Calculated properties

| Compound | Space group | System | Method | Result | lab value |
|---|---|---|---|---|---|
| triclinic CsMnSn₃O₈ | P1 | 119Sn Mössbauer spectrum | r2SCAN | average isomer shift relative to CaSnO₃ or SnO₂ 0.21 mm/s | - |
| hexagonal La₃IrPt₂Ga₃ | P6̄2m | - | r2SCAN | V/N 21.5 Å³/atom | - |
| VPd4Cu | Pmmm | - | r2SCAN | shear modulus G 61.2 GPa; Young's modulus E 165 GPa; negative ratio of transverse to axial strain 0.35; density 10.6 g/cm3; inverse volume compressibility 177 GPa; universal anisotropy index A^U 1.5 | - |
| orthorhombic iron monoaluminide | Imma | - | r2SCAN | shear modulus G 78.3 GPa; Young's modulus E 198 GPa; negative ratio of transverse to axial strain 0.26; density 5.39 g/cm3; inverse volume compressibility 138 GPa; universal anisotropy index A^U 2.8 | FeAl (B2, Pm-3m): bulk modulus = 152 GPa; FeAl (Pm-3m): density = 5.56 g/cm³; FeAl (ordered bcc, Pm-3m): Young's modulus = 263 GPa |
| SrCaCe2As4 | P2/m | - | r2SCAN+rVV10 | density-of-states mass of conduction electrons 21 m₀; conduction band effective density of states Nc at 300 K 2.5e+21 cm^-3; energy separation to the next conduction band 0.03 eV; effective mass (holes) 1.4 m₀; effective hole mass for density of states calculations 2.1 m₀; effective density of states in the valence band at 300 K 7.9e+19 cm^-3 | - |
| monoclinic CsPuF₅ | C2/c | - | r2SCAN | electron effective mass along [001] 6.2 m₀ | - |
| monoclinic Na₃ScCr₂S₆ | C2/m | - | r2SCAN | hole effective mass along b 4.6 m₀; a-axis hole mass mh,a 4.7 m₀ | - |
| orthorhombic Ca₄Pd₅P₅ | Cmcm | - | r2SCAN | bare plasma frequency ωpl 3.08 eV; √⟨v_F²⟩ 4.54 ×10⁵ m/s; product of resistivity and mean free path 25.5 ×10⁻¹⁶ Ω m²; minimum plasma frequency 2.27 eV; max. plasma freq. 3.95 eV; ρλ product along the best axis 15.3 ×10⁻¹⁶ Ω m² | - |